{"compound": "ligand-exchange equilibrium [Pt(OH)4(H2O)2] + C2H4O2 ⇌ [Pt(C2H3O2)(OH)3(H2O)2] + H2O in water", "system": "ligand, in any protonation state: acetate", "method": "r²SCAN-D4/SMD//B3LYP-D4 with 12 explicit outer waters", "remark": "not checked against measurements, and ωB97M-V/SMD's mean absolute error on binding constants is 2.5 log units", "decadic logarithm of Keq at 25 °C": 5.3}
{"compound": "reaction [WO2(C2O4)(OH)2]²⁻ + C2H2O4 ⇌ [WO2(C2HO4)(C2O4)(OH)]²⁻ + H2O in aqueous solution", "system": "ligand, in any protonation state: oxalate", "method": "PBE0-D3(BJ)/SMD//B3LYP-D4 with no outer waters", "remark": "not checked against measurements, and ωB97M-V/SMD's mean absolute error on binding constants is 9.3 log units", "decadic logarithm of Keq at 25 °C": 6.3}
{"compound": "ligand-exchange equilibrium [CrO2(OH)2] + C2H5NO2 ⇌ [CrO3(C2H5NO2)] + H2O in water", "system": "ligand, in any protonation state: glycinate", "method": "LC-ωPBE-D3(BJ)/SMD//B3LYP-D4 with no outer waters", "remark": "not checked against measurements, and ωB97M-V/SMD's mean absolute error on binding constants is 9.3 log units", "decadic logarithm of Keq at 25 °C": 3.0}
{"compound": "complex formation in water (C2H4O2 + [TiO(C2H3O2)(OH)3(H2O)]²⁻ → [TiO(C2H3O2)2(OH)2]²⁻ + 2 H2O)", "system": "ligand, in any protonation state: acetate", "method": "DLPNO-CCSD(T)/CBS//B3LYP-D4 plus ωB97M-V/SMD solvation with no outer waters", "remark": "not checked against measurements, and ωB97M-V/SMD's mean absolute error on binding constants is 9.3 log units", "decadic logarithm of Keq at 25 °C": 9.2}
{"compound": "ligand exchange [WO(OH)3(H2O)2] + C6H6O2 → [WO(C6H4O2)(OH)(H2O)2] + 2 H2O in water", "system": "ligand, in any protonation state: catecholate", "method": "PBE0-D3(BJ)/SMD//B3LYP-D4 with 12 explicit outer waters", "remark": "not checked against measurements, and ωB97M-V/SMD's mean absolute error on binding constants is 2.5 log units", "decadic logarithm of Keq at 25 °C": 7.4}
{"compound": "ligand-exchange equilibrium [As(H2PO4)(OH)2] + H3PO4 ⇌ [As(H2PO4)2(OH)] + H2O in water", "system": "ligand, in any protonation state: phosphate", "method": "LC-ωPBE-D3(BJ)/SMD//B3LYP-D4 with no outer waters", "remark": "not checked against measurements, and ωB97M-V/SMD's mean absolute error on binding constants is 9.3 log units", "decadic logarithm of Keq at 25 °C": 1.3}